First-principles data

vdW-DF-cx run on rhombohedral BaTiO3 (R3m), +1.2% biaxial strain in the (0001) plane finished: me* = 1.14 m_e; vs observed: unstrained BaTiO3 (P4mm): electron mass = 6.5 m_e
GGA-PBE run on Cu2O2Pb (C2/c), (001) plane strained biaxially by -1.5% finished: me* = 0.42 m_e
GLLB-SC run on Ga3N4Y (Pc) finished: me* = 0.23 m_e
GGA-PBE run on Pb6SeTe5 (C2/m), (100) plane strained biaxially by +2.4% finished: me* = 0.14 m_e